Calculated properties

When Ni₂BC (P2₁/m) is calculated with DFT (r2SCAN), the ρ is 7.238 g cm⁻³ and the mean distance to the closest neighbouring atom is 1.807 Å.
We ran PET-OMAD-S (machine-learned potential) on LuPd₃Au (P1) (ordered, space group P1, 44% unlike pairs) and found that its G_VRH is 46.36 GPa, its E_Hill is 125.5 GPa, its frequency of the highest optical mode at Γ in the computed cell is 165.0 cm-1, its ΔE vs. Cm order is 6.020 meV atom⁻¹, its isotropic Poisson ratio (VRH) is 0.354 and its aggregate compressional wave velocity VP is 3.858 km/s.
We ran PBEsol+DMFT on manganese(II) oxide (Cm) (pressurized to 8 GPa) and found that its largest long-lived d-shell local moment in the paramagnetic state is 4.781 μ_B and its largest instantaneous d-electron local moment is 4.803 μ_B.
When TaNb3W2Mo6 (Immm) (at 9 GPa) is calculated with SevenNet-0 (machine-learned potential), the average volume per atom is 16 Å³/atom.
We ran SOGGA11 on Cd₆S₂SeTe₃ (P3m1) (-0.8% equibiaxial strain in (10-10)) and found that its calculated band gap is 1.1 eV.
We ran DFT (r2SCAN) on Li₅MnPt₆ (Immm) (fixed Mg₅MnPt₆ cell) and found that its density of states N(E) averaged over approximately EF ± 0.4 eV is 0.457 states/eV per atom, its spin polarization near the Fermi level is 13.79 % and its largest local spin magnetic moment μ_spin is 4.104 μ_B.
We ran DFT (PBEsol) on a 2D form of Hf₃TiS₈ (-1.5% equibiaxial in-plane strain) and found that its conduction band minimum below the vacuum level is 5.6 eV.
We ran DFT (r2SCAN) on Hf₂Co₃NiSi₄ (C222) and found that its formation enthalpy is -0.7 eV/atom.
We ran r2SCAN+D3(BJ) on Li₂Bi₂ZrO₄Se₂ (I4/mmm) and found that its electron band mass is 0.30 m₀.
When MoCu3RuNi3 (Aem2) is calculated with hybrid DFT (HSE06), the calculated band gap is 0.0 eV.
When higher manganese silicide Mn₄Si₇ is calculated with DFT (PBEsol) (remark: doubtful), the electron band mass is 5.16 m₀.
We ran PBEsol+DMFT on titanium diselenide (P6₃/mmc) and found that its largest long-lived d-shell local moment in the paramagnetic state is 0.065 μ_B, its largest instantaneous d-electron local moment is 1.468 μ_B and its mass enhancement m*/m is 1.085.
We ran r2SCAN+rVV10 on Y3CoZn2 (P4/mmm) and found that its spin polarization near the Fermi level is -6.49 % and its largest local spin magnetic moment μ_spin is 1.539 μ_B.
When Mn₂Co₄AlGe (P4/mmm) ([001] axis strained uniaxially by -1.5%) is calculated with DFT (r2SCAN), the density of states N(E) averaged over approximately EF ± 0.2 eV is 0.431 states/eV per atom, the spin polarization near the Fermi level is 62.74 %, the largest local spin magnetic moment μ_spin is 3.096 μ_B, the strain energy is 1.608 meV atom⁻¹ and the uniaxial stress (tension positive) is -2.875 GPa.
We ran hybrid DFT (HSE06) on Ba₂ReNiO₆ (Fm-3m) (remark: doubtful) and found that its average volume per atom is 13 Å³/atom.
We ran AM05 on NbO (Pm-3m) and found that its density of states N(E) averaged over approximately EF ± 0.2 eV is 0.379 states/eV per atom.